Simulation summary

Q: What does hybrid DFT (HSE06) give for a vacant O site paired with an Y atom occupying a Zr lattice site in HfZrO4 (HZO) in Pc, No. 7 (polar orthorhombic phase, Hf and Zr in alternate (001) planes, charge 0, spin 1/2, on the O site with 1 Hf and 2 Zr at a mean 2.11 Å, about C1 symmetry, nucleus: Zr with 6 O at 2.01 to 2.25 Å, 3.59 Å from the atom with the most spin)?
A: The quadrupole interaction constant eQV_zz/h for zirconium-91 is -36.4 MHz, the quadrupole asymmetry parameter is 0.47, the Voronoi atomic spin population ρ is 0.182 electrons, the s-orbital spin population in the atom's PAW sphere is 0.013 electrons, the p-projected spin magnetization within the atom's PAW sphere is 0.006 electrons and the N_d↑ − N_d↓ in the atom's PAW sphere is 0.060 electrons.

Task: estimate the r2SCAN on HSE06 geometries result for an Ir atom occupying a Zr lattice site in monoclinic zirconia (charge -2, spin 1/2, about C1 symmetry, nucleus: Zr with 7 O at 2.03 to 2.29 Å, 3.81 Å from the atom with the most spin) (remark: not checked against measurements; this charge is never the stable one).
Answer: quadrupole interaction constant eQV_zz/h for zirconium-91 -25.9 MHz